DFT results

At the a mean-field microkinetic model on optB88-vdW//rev-vdW-DF2 (worse than guessing on published processes) level, thermal ALD of NbSi2 on Si-terminated NbSi2(10-12) from Nb(CH3)3Cl2, then SiH2Cl2 (doses: 10 Pa for 2 s then 100 Pa for 10 s, with 5 s purges) (remark: this model missed its lab check; the model has no sink for the precursor's carbon, so any that stays limits growth; some by-products' volatility is assumed; saturation is unsure, as dense layers rebuild the surface; no growth of NbSi2, with solid C favoured; that may be false, as this functional puts deposition too far uphill; not yet steady) shows a net areal density of Nb atoms added per cycle at 100 °C of 0.00 atoms/nm² and a net areal density of Si atoms added per cycle at 100 °C of 0.00 atoms/nm².